First-principles data

crystal	case	method	remark	O 1s binding energy shift without final-state effects, relative to the O average in the defect-free film [eV]	initial-state chemical shift of the O 1s XPS binding energy from the same atom's defect-free value [eV]
underdense amorphous InGaZnO4 of density 5.53 g/cm³	O atom (bonded to 1 In, 1 Ga and 1 Zn; 2.51 Å from the defect) at interstitial H (charge +1; as a hydroxyl; nearest metals Zn at 2.4 Å, Ga at 2.6 Å, Ga at 2.6 Å, In at 3.1 Å and Zn at 3.2 Å)	r²SCAN	not checked against measurements; a learned potential made the glass; without the cell's charged background, about 0.2 eV higher per unit of positive charge; with the core hole its sign may differ	-0.17	0.08